Calculated properties

| Formula | Symmetry | System | Functional | Remark | Result | expt. |
|---|---|---|---|---|---|---|
| Ca<sub>3</sub>Sc<sub>2</sub>O<sub>6</sub> | #167 | - | DFT-HSE06 | - | calculated band gap 5.08 eV | - |
| Na3Cu3O4 | C2/m | - | r²SCAN+U | - | energy above competing phases 33 meV/atom | - |
| MgNi<sub>3</sub>CoMnO<sub>7</sub> | #12 | - | DFT-HSE06 | - | largest atomic moment 2.69 μB; magnetisation 0.37 T; lead of parallel spins over the best other order -65 meV per magnetic atom | - |
| MnRhO<sub>2</sub>(SeO<sub>3</sub>) | #1 | - | r²SCAN+U+rVV10 | the magnetic order is undecided | magnetic moment 0.09 μB per atom | - |
| ZrNb<sub>3</sub>Mn<sub>8</sub> | #115 | - | DFT-r2SCAN | - | calculated band gap 0.00 eV | - |
| LuCoC | #123 | - | DFT-r2SCAN | - | bulk modulus 146 GPa | - |
| CaI<sub>2</sub> | #60 | - | DFT-HSE06 | - | calculated band gap 4.68 eV | CaI2 (P-3m1): band gap 6.0 eV |
| MgReN<sub>3</sub> | #9 | - | DFT-r2SCAN | - | magnetic moment 0.00 μB per atom | - |
| Cd<sub>2</sub>Ga<sub>3</sub>P<sub>3</sub>Se<sub>2</sub> | #111 | - | r²SCAN+rVV10 | - | density 4.93 g/cm³; energy above competing phases 43 meV/atom; cohesive energy 3.34 eV/atom | - |
| NaMn<sub>2</sub>Ge<sub>2</sub> | #139 | - | DFT-r2SCAN | - | shear modulus 31 GPa; Young's modulus 78 GPa | - |
| Fe<sub>3</sub>Rh(110) surface | #225 | - | DFT-r2SCAN | - | work function 4.74 eV | - |
| BiGa<sub>2</sub>O<sub>5</sub> | #7 | - | HSE06+D3 | - | volume 11.0 Å³ per atom | - |
| LiNO₃ | P4₃32 | - | DFT-r2SCAN | - | bulk modulus 14 GPa | LiNO3 (R-3c): bulk modulus 40 GPa |
| PbZrO3 | R3c | - | DFT-HSE06 | - | calculated band gap 4.13 eV | - |
| V3Ir | Fm-3m | - | DFT-r2SCAN | - | formation energy -0.48 eV per atom | - |
| Ba<sub>5</sub>TeS<sub>4</sub> | #166 | compare: mixture | DFT-PBEsol | - | volume in PBEsol 33.54 Å³ per atom; formation energy in PBEsol -2.060 eV per atom | - |
| Co<sub>2</sub>PdZn<sub>2</sub> | #123 | - | DFT-r2SCAN | the magnetic order is undecided | magnetic moment 0.00 μB per atom | - |
| MnRhB | #38 | - | DFT-r2SCAN | the magnetic order is undecided | largest atomic moment 3.64 μB; magnetisation 0.54 T; size of the spin polarisation at Fermi level 11 %; lead of parallel spins over the best other order -44 meV per magnetic atom | - |
| Ga<sub>2</sub>RuO<sub>6</sub> | #14 | - | DFT-r2SCAN | - | formation energy -1.50 eV per atom | - |
| Bi<sub>2</sub>TeSe<sub>5</sub> | #2 | - | r²SCAN+rVV10 | - | density 6.80 g/cm³; energy above competing phases 12 meV/atom; cohesive energy 2.91 eV/atom | - |
| SbI2Cl | P-1 | - | DFT-HSE06 | - | calculated band gap 2.81 eV | - |
| Cu<sub>2</sub>TiO<sub>4</sub> | #1 | - | DFT-r2SCAN | the magnetic order is undecided | magnetic moment 0.00 μB per atom | - |
| Co<sub>2</sub>Te<sub>3</sub> | #163 | - | r²SCAN+rVV10 | - | formation energy -0.14 eV per atom | - |
| BaLu<sub>2</sub>Se<sub>4</sub> | #62 | - | DFT-r2SCAN | - | bulk modulus 58 GPa | - |